GGA-PBEsol run on CuMnAs (P4/nmm, No. 129), biaxially strained by -3% in the (001) plane, cell otherwise fixed (remark: not the ground state) finished: magnetic moment = 0.75 μ_B/atom